Formula, Space group, System, Functional, "DMFT magnetic-ion character of the band-edge states (lesser of the two edge values, 0 if there is no gap or a broad band defines it) [%]"
hexagonal Al1 C3 Mn2 V2, "P63/mmc, #194", "double counting: fixed, kelvin: 600", PBEsol+DMFT at 600 K with a fixed double counting, 0.0
La5Cr3Tc3O18, Cm, "double counting: following, kelvin: 600", PBEsol+DMFT at 600 K, 51